Calculated properties

crystal  space group  case  functional  remark  result
Ag5SbO4S  P4/nmm  -  SevenNet-l3i5 (machine-learned potential)  -  Voigt–Reuss–Hill shear modulus 5.50 GPa; Young's modulus (Voigt–Reuss–Hill average) 15.89 GPa; elastic stiffness constant C11 57.78 GPa; elastic stiffness constant C12 42.70 GPa; elastic stiffness constant C13 41.15 GPa; elastic stiffness constant C33 58.62 GPa
AlB2-type TaB2  P6/mmm  +3.6% uniaxial strain along [11-20]  PET-MAD-S 1.6 (machine-learned potential)  -  lowest optical phonon frequency at Γ (imaginary shown as negative) 379.8 cm^-1
NaP3O8  C2/m, no. 12  -  AM05  -  calculated lowest direct band-gap energy E_dir 4.631 eV
Ba2TiTaO6  Fm-3m  -  WC  -  volume 13.2 Å³/atom
AgAlSiTe4  I-4, no. 82  -  SCAN+rVV10  -  m_h* (harmonic average over directions) 0.290 mₑ
MgCdZnSe2S  P2_1, no. 4  -  PBE0-1/3  doubtful: it includes the strain energy of another functional's geometry  configurational energy (C2 ordering taken as zero) -1.679 meV atom⁻¹
InGa4AlP6  Pmm2, no. 25  uniaxial strain ∥ [001]: +2%  HSE  -  lattice parameter a 3.884 Å; length of lattice vector b 3.886 Å; unit cell dimension c 16.98 Å; mass density 3.930 g cm⁻³; average distance from each atom to its closest neighbor 2.390 Å; d_min(P–first shell) 2.372 Å
MgLu3Rh3Cu2  Amm2  +1.6% biaxial strain in the (001) plane  WC  -  density of states within about 0.2 eV of the Fermi energy 0.429 states/eV per atom